Calculated properties

Ag2BeGeS4 (I-4) by ensemble Monte Carlo (on r2SCAN's valleys corrected by HSE06) => electron drift velocity at 100 kV/cm 1.22 10⁷ cm/s
La5Hg2 (C2/c) by DFT-r2SCAN => resistivity ρ at 300 K 317 μΩ-cm